TM predicts that Rb2PdH2 in No. 139 has a mean electron effective mass of 0.33 m_e.
PBEsol gives Rb2MgSiSe4 in No. 121 (remark: doubtful) a mean electron effective mass of 0.23 m_e.
PBEsol gives MgZnSeTe in No. 9 a mean electron effective mass of 0.13 m_e.
GAM predicts that RbO2Cl in No. 15 (remark: doubtful) has a mean electron effective mass of 2.88 m_e.
PBEsol gives CsLiCdSe2 in No. 119 a mean electron effective mass of 0.18 m_e.
GLLB-SC gives Ba4AsSe2F in No. 10 (remark: doubtful) a mean electron effective mass of 0.45 m_e.
WC predicts that Sr4CdS5 in No. 139 has a mean electron effective mass of 0.31 m_e.
TASK predicts that YSc2AlN4 in No. 47 has a mean electron effective mass of 0.32 m_e.
optB88-vdW gives Rb2SrMgSb2 in No. 115 a mean electron effective mass of 0.14 m_e.
r2SCAN predicts that H2HgF4 in No. 12 has a mean electron effective mass of 0.64 m_e.
r2SCAN-L gives BaSr2O3 in No. 164 a mean electron effective mass of 0.56 m_e.
r2SCAN gives Cs4BeP2 in No. 166 a mean electron effective mass of 0.38 m_e.
r2SCAN gives RbIrS2 in No. 160 a mean electron effective mass of 0.44 m_e.
HSE06+D3(BJ) predicts that Al4Se3S in No. 8 (remark: doubtful) has a mean electron effective mass of 0.42 m_e.
r2SCAN predicts that RbNaCdS2 in No. 119 has a mean electron effective mass of 0.27 m_e.
r2SCAN gives InAl5N4As2 in No. 146 a mean electron effective mass of 0.24 m_e.
r2SCAN predicts that LiZn2AlO4 in No. 121 has a mean electron effective mass of 0.34 m_e.
N12-SX gives Cs2K2AuCl3 in No. 123 a mean electron effective mass of 0.69 m_e.
PBEsol gives CsRbPb2I6 in No. 31 a mean electron effective mass of 0.48 m_e.
PBEsol predicts that Mg3ZnO2S2 in No. 5 has a mean electron effective mass of 0.24 m_e.
r2SCAN predicts that CsRbK2Au2P2 in No. 6 has a mean electron effective mass of 0.35 m_e.
OFR2 gives CaGa2SiPN3 in Cm a mean electron effective mass of 0.23 m_e.
HSE06+D3(BJ) gives LaHI2 in No. 194 a mean electron effective mass of 0.91 m_e.
PBEsol gives half-Heusler TaIrSn a mean electron effective mass of 0.27 m_e.
rev-vdW-DF2 predicts that K2TaBiO6 in No. 225 has a mean electron effective mass of 0.26 m_e.
r2SCAN predicts that Ba2Sb2S5 in P21/c has a mean electron effective mass of 0.59 m_e.
r2SCAN predicts that Cd2Si2As3N in C2 has a mean electron effective mass of 0.11 m_e.
rVV10 gives Sr3Bi2S4Te2 in No. 166 a mean electron effective mass of 0.19 m_e.
TM gives AcAgOS in P4/nmm a mean electron effective mass of 0.26 m_e.
optPBE-vdW predicts that Zn2Cd3SeS4 in Cm has a mean electron effective mass of 0.12 m_e.
mBJ gives Cs2Mg2CuAgSe4 in C2/m a mean electron effective mass of 0.46 m_e.
r2SCAN gives MgZn3O2S2 in No. 25 a mean electron effective mass of 0.33 m_e.